[HSE06 on r2SCAN+rVV10 geometries] unsupported (001) nanosheet comprising 6 cationic layers of orthorhombic Pca21-ZrO₂, polar axis c, with 3 H2O taken up on each face and 1 × (H⁺ taken off on the positive face and H⁺ added on the negative face) per 27 Å² cell (remark: this method missed its lab check; some molecules are loosely bound and turn easily; sensitive to the arrangement of H; the k-mesh can miss a band edge): ionisation energy (from the bulk band edge, polarization's positive face) = 7.14 eV, ionisation energy (from the bulk band edge, polarization's negative face) = 6.13 eV
[HSE06 on r2SCAN+rVV10 geometries] slab model of the monoclinic HfO₂ (010) surface (P21/c, free-standing, 6 cation layers), at -3% biaxial strain, bare (remark: this method missed its lab check; the k-mesh can miss a band edge): ionisation energy (from the bulk band edge, mean of both faces) = 9.24 eV
[one-shot HSE06 on r2SCAN+rVV10 orbitals and geometries] a free-standing (001) film of 6 cation layers cut from antipolar orthorhombic (Pbca) Hf0.5Zr0.5O2, indexed on a 10.0 × 5.2 × 5.1 Å cell, Hf and Zr in alternate planes, at -3% biaxial strain, bare (remark: not checked against measurements; the k-mesh can miss a band edge): ionisation energy (mean of both faces) = 7.65 eV, electron affinity (mean of both faces) = 2.71 eV, theoretical band gap (counting any surface states) = 4.94 eV